First-principles data

1. SrCa2Se3 in P-3m1: r2SCAN θD from elastic constants 313.7 K
2. Ac4N2Se3 in C2/m: PBEsol θD from elastic constants 190.4 K
3. LuGaAl2Se6 in R3m: PBEsol θD from elastic constants 206.7 K
4. Sr3VPO8 in R3m: HSE06 θD from elastic constants 404.8 K
5. Ca4BiSeSI in I-4m2: PET-OMAD-S (machine-learned potential) θD from elastic constants 262.7 K
6. FrK2I2Cl in Cm: PBEsol θD from elastic constants 118.0 K
7. SrCa3S4 in P4/mmm: HSE06 θD from elastic constants 421.4 K
8. Ti2MoAl5 in Pmmm: PBEsol θD from elastic constants 539.8 K
9. Sr2AlNbO6 in I4/m: BEEF-vdW (remark: doubtful) θD from elastic constants 633.1 K
10. InAl3P4 in Pm: PET-OMAD-S (machine-learned potential) θD from elastic constants 417.3 K
11. BaCa2SeO6 in R-3: PBEsol θD from elastic constants 429.2 K
12. BaMg2Zn in R3m: PBEsol θD from elastic constants 196.9 K
13. La6As2SbP3 in C2/m: MACE-MPA-0 (machine-learned potential) θD from elastic constants 290.2 K
14. HfZrO4 in Cmmm: PBEsol θD from elastic constants 528.6 K
15. FrK3Cl4 in Cmmm: PBEsol θD from elastic constants 173.2 K
16. Ag2SnSe3 in Imm2: PBEsol θD from elastic constants 163.5 K
17. ScRhCuMg in F-43m: PBEsol θD from elastic constants 318.8 K
18. ScIrZn2 in I4/mmm: PBEsol θD from elastic constants 312.4 K
19. Ta2NbAsN2 in Amm2: HSE06 θD from elastic constants 550.7 K
20. Cd4SnSiO8 in P2/m: PBEsol θD from elastic constants 384.3 K
21. In4SiGe3O14 in P1: PBEsol θD from elastic constants 435.2 K
22. Sc3In2YN6 in P-3m1: PBEsol θD from elastic constants 626.3 K
23. Sr2AsCl in R-3m: AM05 θD from elastic constants 238.9 K
24. HfZr3Zn4 in Im-3m: PBEsol θD from elastic constants 316.0 K